r2SCAN molecular dynamics predicts that the recoil ejection of F from the surface of H/Si0.5Ge0.5(100)-(2×1) (1 H per dimer atom) + HF (4.9 nm⁻²) (single trajectory, topmost F bonded to 1 surface Si atom and given 7.923 eV of kinetic energy along the outward normal, 1.22 nm² supercell, T = 0 K) has a magnetization integrated over the atomic spheres of the F at 6.27 fs of 0.00 Bohr magnetons, a magnetization integrated over the atomic spheres of the F at 13.78 fs of 0.00 Bohr magnetons, a magnetization integrated over the atomic spheres of the F at 22.68 fs of 0.00 Bohr magnetons, a magnetization integrated over the atomic spheres of the F at 33.18 fs of 0.44 Bohr magnetons, a magnetization integrated over the atomic spheres of the F at 46.68 fs of 0.51 Bohr magnetons and a magnetization integrated over the atomic spheres of the F at 63.18 fs of 0.55 Bohr magnetons.
r2SCAN molecular dynamics gives the recoil ejection of F from the surface of H/Si(111) (initially one H atop each surface Si) with 5.2 × 10¹⁴ cm⁻² of the H replaced by F (single trajectory, topmost F bonded to 1 surface Si atom and given 6.702 eV of kinetic energy along the outward normal, 1.15 nm² supercell, T = 0 K) a magnetization integrated over the atomic spheres of the F at 6.86 fs of 0.00 Bohr magnetons, a magnetization integrated over the atomic spheres of the F at 15.21 fs of 0.00 Bohr magnetons, a magnetization integrated over the atomic spheres of the F at 24.21 fs of 0.00 Bohr magnetons, a magnetization integrated over the atomic spheres of the F at 37.71 fs of 0.51 Bohr magnetons, a magnetization integrated over the atomic spheres of the F at 54.21 fs of 0.55 Bohr magnetons and a magnetization integrated over the atomic spheres of the F at 72.21 fs of 0.57 Bohr magnetons.
r2SCAN molecular dynamics gives the recoil ejection of F from the surface of initially bare TiN(100), then modified (N replaced by 3 F: 1.4 per nm²) (single trajectory, topmost F bonded to 1 surface Ti atom and given 6.491 eV of kinetic energy along the outward normal, 0.71 nm² supercell, T = 0 K) (remark: the fragment may still share charge with the slab where its flight was stopped) a magnetization integrated over the atomic spheres of the F at 6.87 fs of 0.00 Bohr magnetons, a magnetization integrated over the atomic spheres of the F at 14.75 fs of 0.00 Bohr magnetons, a magnetization integrated over the atomic spheres of the F at 22.35 fs of 0.00 Bohr magnetons, a magnetization integrated over the atomic spheres of the F at 32.77 fs of 0.21 Bohr magnetons and a magnetization integrated over the atomic spheres of the F at 44.36 fs of 0.34 Bohr magnetons.